formula & case & functional & remark & ¹⁷O QCC (C_Q) [MHz] \\
\hline
amorphous InGaZnO4 (cooled at 270 K/ps) & O atom (bonded to 1 In, 1 Ga and 1 Zn at 1.82 to 2.06 Å), defect-free, quenched sample 3 & HSE06 on r²SCAN geometries & such values missed their lab check; a learned potential made the glass & -5.06 \\